formula & symmetry & case & theory & remark & result & experimental value \\
\hline
BaFeSi4O10 & P4/ncc & - & BLYP & - & E$_f$ -2.7 eV atom⁻¹ & - \\
K$_2$Au$_2$SnS$_4$ & P-1 & after r2SCAN+rVV10 structural relaxation & QSGW with the vertex & - & calculated bandgap 3.5 eV & band gap 2.78 eV \\
hexagonal VB$_2$ & - & - & r2SCANh & - & net spin moment 0.0 μB per atom & - \\
Fe4O5 & Cmcm & - & HSEsol & - & spin moment of iron 3.80 μ_B; spin moment of oxygen 0.20 μ_B & - \\
TiS$_3$ & P2$_1$/m & - & vdW-DF3-opt2 & - & E$_f$ -1.1 eV atom⁻¹ & - \\
orthorhombic CrAs & - & - & revPBE & in its own antiferromagnetic order & net spin moment 0.0 μB per atom & CrAs (zincblende, F-43m): saturation moment per atom 1.5 μB (film, 300 K, epitaxial on GaAs(001), field in plane, SQUID magnetometry) \\
Mn3Sn & P63/mmc & - & HSE06 & - & θ$_D$ 300 K & - \\
chalcopyrite AgGaS2 & I-42d & - & PBE & the highest polar mode's & zone-center TO phonon frequency 334 cm⁻¹ & - \\
Cs$_2$AgBiBr$_6$ & Fm-3m & - & PBEsol & - & E$_f$ -1.1 eV atom⁻¹ & - \\
LaOs$_2$ & P6$_3$/mmc & - & r2SCAN+D4 & - & spin moment of osmium 0.00 μ_B & - \\
HgIn2S4 & Fd-3m & - & HSEsol & - & E$_f$ -0.6 eV atom⁻¹ & - \\
HoIr & Pm-3m & - & optB86b-vdW & - & unit-cell parameter a 3.382 Å & a = 3.383 Å (CsCl type) \\